First-principles data

Compound  Symmetry  System  Theory  Remark  Result
cubic Y₂O₃  Ia-3, cubic  silicon dopant on an yttrium site complexed with a hafnium dopant on an yttrium site, lowest-energy configuration for each charge state  HSE06 hybrid DFT  the supercell may bias an open shell's anisotropy; not checked against measurements  lowest principal value of the force dipole tensor at defect charge q = -1, Fermi level at the top of the valence band (positive when it dilates the crystal) -9.2 eV; middle principal elastic dipole moment at charge -1, Fermi level at VBM (sign convention: positive expands the crystal) 2.6 eV; P_max(q = -1, EF = E_VBM), largest eigenvalue of the elastic dipole tensor (positive = expansion) 4.7 eV
wurtzite GaN  P63mc  As on N's site next to Zn on Ga's site, in its lowest form at each charge  DD-r2SCAN  not checked against measurements  P_min (q = 0), lowest principal value of the elastic dipole tensor Pij (P > 0 for expansion) 16.9 eV; median of the three elastic dipole tensor eigenvalues for the defect with charge 0 (positive when the crystal tends to expand) 23.7 eV; highest principal component of the elastic dipole tensor, P_max (charge state 0, positive for expansion of the host) 25.3 eV
α-Al₂O₃  -  magnesium dopant on an aluminum site complexed with a calcium dopant on an aluminum site, lowest-energy configuration for each charge state  DD-r2SCAN  not checked against measurements  P_min (q = 0), lowest principal value of the elastic dipole tensor Pij (P > 0 for expansion) 25.1 eV; median of the three elastic dipole tensor eigenvalues for the defect with charge 0 (positive when the crystal tends to expand) 28.4 eV; highest principal component of the elastic dipole tensor, P_max (charge state 0, positive for expansion of the host) 37.8 eV
BN  F-43m, cubic  missing boron atom complexed with a calcium dopant on a boron site, at the global minimum of its migration energy profile  HSE06 hybrid DFT  not checked against measurements  lowest principal value of the force dipole tensor at defect charge q = -4, Fermi level at the top of the valence band (positive when it dilates the crystal) 28.1 eV; middle principal elastic dipole moment at charge -4, Fermi level at VBM (sign convention: positive expands the crystal) 58.3 eV; P_max(q = -4, EF = E_VBM), largest eigenvalue of the elastic dipole tensor (positive = expansion) 65.3 eV
zinc-blende GaAs  F-43m, cubic  interstitial rhodium atom, lowest-energy configuration for each charge state  HSE06 hybrid DFT  -  P_min (q = 0), lowest principal value of the elastic dipole tensor Pij (P > 0 for expansion) 1.7 eV; median of the three elastic dipole tensor eigenvalues for the defect with charge 0 (positive when the crystal tends to expand) 3.7 eV; highest principal component of the elastic dipole tensor, P_max (charge state 0, positive for expansion of the host) 7.4 eV
alpha-quartz SiO₂  -  gallium dopant on a silicon site complexed with an arsenic dopant on a silicon site, lowest-energy configuration for each charge state  HSE06 hybrid DFT  not checked against measurements  P_min (q = 0), lowest principal value of the elastic dipole tensor Pij (P > 0 for expansion) -1.7 eV; median of the three elastic dipole tensor eigenvalues for the defect with charge 0 (positive when the crystal tends to expand) 0.8 eV; highest principal component of the elastic dipole tensor, P_max (charge state 0, positive for expansion of the host) 3.3 eV
Si-I  -  substitutional antimony dopant complexed with a substitutional indium dopant, lowest-energy configuration for each charge state  DD-r2SCAN  -  P_min (q = 0), lowest principal value of the elastic dipole tensor Pij (P > 0 for expansion) 12.9 eV; median of the three elastic dipole tensor eigenvalues for the defect with charge 0 (positive when the crystal tends to expand) 14.4 eV; highest principal component of the elastic dipole tensor, P_max (charge state 0, positive for expansion of the host) 14.4 eV
monoclinic HfO₂  P2₁/c, monoclinic  interstitial lithium atom complexed with a strontium dopant on a hafnium site, lowest-energy configuration for each charge state  DD-r2SCAN  not checked against measurements  lowest principal value of the force dipole tensor at defect charge q = -1, Fermi level at the top of the valence band (positive when it dilates the crystal) 16.0 eV; middle principal elastic dipole moment at charge -1, Fermi level at VBM (sign convention: positive expands the crystal) 18.6 eV; P_max(q = -1, EF = E_VBM), largest eigenvalue of the elastic dipole tensor (positive = expansion) 30.9 eV
theta-TaN  -  missing tantalum atom complexed with a molybdenum dopant on a tantalum site, at the global minimum of its migration energy profile  DFT (PBEsol)  a rival form or path lies close; not checked against measurements  lowest eigenvalue of the elastic dipole tensor (positive for lattice expansion) -25.5 eV; intermediate eigenvalue of the elastic dipole tensor (positive for lattice expansion) -7.2 eV; elastic dipole tensor, max. principal value (> 0 for expansion) -6.8 eV
4H-SiC  P6₃mc, hexagonal  sulfur dopant on a carbon site complexed with a boron dopant on a carbon site, lowest-energy configuration for each charge state  HSE06 hybrid DFT  not checked against measurements  lowest principal value of the force dipole tensor at defect charge q = +1, Fermi level at the top of the valence band (positive when it dilates the crystal) 16.8 eV; middle principal elastic dipole moment at charge +1, Fermi level at VBM (sign convention: positive expands the crystal) 22.5 eV; P_max(q = +1, EF = E_VBM), largest eigenvalue of the elastic dipole tensor (positive = expansion) 22.5 eV
beta-Ga₂O₃  C2/m, monoclinic  tin dopant on a gallium site complexed with a magnesium dopant on a gallium site, lowest-energy configuration for each charge state  r2SCAN meta-GGA  not checked against measurements  P_min (q = 0), lowest principal value of the elastic dipole tensor Pij (P > 0 for expansion) 8.7 eV; median of the three elastic dipole tensor eigenvalues for the defect with charge 0 (positive when the crystal tends to expand) 10.2 eV; highest principal component of the elastic dipole tensor, P_max (charge state 0, positive for expansion of the host) 11.1 eV
cubic diamond (C)  -  substitutional nitrogen dopant complexed with a substitutional magnesium dopant, lowest-energy configuration for each charge state  HSE06 hybrid DFT  -  lowest principal value of the force dipole tensor at defect charge q = -1, Fermi level at the top of the valence band (positive when it dilates the crystal) 28.8 eV; middle principal elastic dipole moment at charge -1, Fermi level at VBM (sign convention: positive expands the crystal) 29.7 eV; P_max(q = -1, EF = E_VBM), largest eigenvalue of the elastic dipole tensor (positive = expansion) 29.7 eV
bromellite (BeO)  -  interstitial molybdenum atom, at the global minimum of its migration energy profile  DFT (PBEsol)  the supercell may bias an open shell's anisotropy; not checked against measurements  lowest principal value of the force dipole tensor at defect charge q = +2, Fermi level at the top of the valence band (positive when it dilates the crystal) 21.9 eV; middle principal elastic dipole moment at charge +2, Fermi level at VBM (sign convention: positive expands the crystal) 24.1 eV; P_max(q = +2, EF = E_VBM), largest eigenvalue of the elastic dipole tensor (positive = expansion) 49.8 eV
wurtzite ZnO  P6₃mc, hexagonal  silicon dopant on a zinc site complexed with a copper dopant on a zinc site, lowest-energy configuration for each charge state  HSEsol  not checked against measurements  lowest principal value of the force dipole tensor at defect charge q = +1, Fermi level at the top of the valence band (positive when it dilates the crystal) -1.4 eV; middle principal elastic dipole moment at charge +1, Fermi level at VBM (sign convention: positive expands the crystal) 0.1 eV; P_max(q = +1, EF = E_VBM), largest eigenvalue of the elastic dipole tensor (positive = expansion) 2.1 eV
monoclinic ZrO₂  P2₁/c, monoclinic  germanium dopant on a zirconium site complexed with a germanium dopant on a zirconium site, lowest-energy configuration for each charge state  r2SCAN meta-GGA  not checked against measurements  P_min (q = 0), lowest principal value of the elastic dipole tensor Pij (P > 0 for expansion) -18.8 eV; median of the three elastic dipole tensor eigenvalues for the defect with charge 0 (positive when the crystal tends to expand) -10.6 eV; highest principal component of the elastic dipole tensor, P_max (charge state 0, positive for expansion of the host) 3.2 eV
HfZrO₄  Pc, monoclinic  tungsten dopant on a hafnium site complexed with an aluminum dopant on a hafnium site, chemically ordered alloy, most stable configuration at every charge state  DD-r2SCAN  the supercell may bias an open shell's anisotropy; not checked against measurements  P_min (q = 0), lowest principal value of the elastic dipole tensor Pij (P > 0 for expansion) -15.8 eV; median of the three elastic dipole tensor eigenvalues for the defect with charge 0 (positive when the crystal tends to expand) -12.5 eV; highest principal component of the elastic dipole tensor, P_max (charge state 0, positive for expansion of the host) -2.2 eV
CuAu-type InGaAs₂  -  interstitial calcium atom, chemically ordered alloy, most stable configuration on the diffusion path  r2SCAN meta-GGA  a rival form or path lies close; not checked against measurements  lowest principal value of the force dipole tensor at defect charge q = +2, Fermi level at the top of the valence band (positive when it dilates the crystal) 7.4 eV; middle principal elastic dipole moment at charge +2, Fermi level at VBM (sign convention: positive expands the crystal) 11.9 eV; P_max(q = +2, EF = E_VBM), largest eigenvalue of the elastic dipole tensor (positive = expansion) 13.7 eV
HfSiO4  I41/amd  La on Hf's site next to N on O's site, in its lowest form at each charge  DD-r2SCAN  the supercell may bias an open shell's anisotropy; not checked against measurements  P_min (q = 0), lowest principal value of the elastic dipole tensor Pij (P > 0 for expansion) 28.1 eV; median of the three elastic dipole tensor eigenvalues for the defect with charge 0 (positive when the crystal tends to expand) 29.9 eV; highest principal component of the elastic dipole tensor, P_max (charge state 0, positive for expansion of the host) 35.4 eV
beta-Si₃N₄  -  magnesium dopant on a silicon site complexed with a magnesium dopant on a silicon site, lowest-energy configuration for each charge state  r2SCAN meta-GGA  the pair may not be bound; the supercell may bias an open shell's anisotropy; not checked against measurements  lowest principal value of the force dipole tensor at defect charge q = -3, Fermi level at the top of the valence band (positive when it dilates the crystal) 25.1 eV; middle principal elastic dipole moment at charge -3, Fermi level at VBM (sign convention: positive expands the crystal) 34.8 eV; P_max(q = -3, EF = E_VBM), largest eigenvalue of the elastic dipole tensor (positive = expansion) 36.9 eV
rutile SnO₂  P4₂/mnm, tetragonal  nitrogen dopant on an oxygen site complexed with an indium dopant on a tin site, lowest-energy configuration for each charge state  HSE06 hybrid DFT  the pair may not be bound; the supercell may bias an open shell's anisotropy; not checked against measurements  lowest principal value of the force dipole tensor at defect charge q = -1, Fermi level at the top of the valence band (positive when it dilates the crystal) 6.8 eV; middle principal elastic dipole moment at charge -1, Fermi level at VBM (sign convention: positive expands the crystal) 11.4 eV; P_max(q = -1, EF = E_VBM), largest eigenvalue of the elastic dipole tensor (positive = expansion) 12.8 eV
bixbyite In₂O₃  Ia-3, cubic  tin dopant on an indium site complexed with a nitrogen dopant on an oxygen site, lowest-energy configuration for each charge state  r2SCAN meta-GGA  the supercell may bias an open shell's anisotropy; not checked against measurements  lowest principal value of the force dipole tensor at defect charge q = +1, Fermi level at the top of the valence band (positive when it dilates the crystal) -1.0 eV; middle principal elastic dipole moment at charge +1, Fermi level at VBM (sign convention: positive expands the crystal) 0.0 eV; P_max(q = +1, EF = E_VBM), largest eigenvalue of the elastic dipole tensor (positive = expansion) 2.2 eV
diamond-cubic Ge  Fd-3m, cubic  substitutional arsenic dopant complexed with a substitutional aluminum dopant, lowest-energy configuration for each charge state  HSE06 hybrid DFT  -  P_min (q = 0), lowest principal value of the elastic dipole tensor Pij (P > 0 for expansion) 0.8 eV; median of the three elastic dipole tensor eigenvalues for the defect with charge 0 (positive when the crystal tends to expand) 1.4 eV; highest principal component of the elastic dipole tensor, P_max (charge state 0, positive for expansion of the host) 1.4 eV
zinc-blende GaP  -  zinc dopant on a gallium site complexed with a nitrogen dopant on a phosphorus site, lowest-energy configuration for each charge state  DD-r2SCAN  not checked against measurements  lowest principal value of the force dipole tensor at defect charge q = -1, Fermi level at the top of the valence band (positive when it dilates the crystal) -12.9 eV; middle principal elastic dipole moment at charge -1, Fermi level at VBM (sign convention: positive expands the crystal) -12.9 eV; P_max(q = -1, EF = E_VBM), largest eigenvalue of the elastic dipole tensor (positive = expansion) -11.7 eV